First-principles data

AcLaO2Te (No. 107) by r2SCAN meta-GGA (remark: without LO-TO splitting) → highest zone-center phonon 407 cm⁻¹
Bi2Mn2Ca (No. 164) by r2SCAN+rVV10 (remark: without LO-TO splitting) → highest zone-center phonon 195 cm⁻¹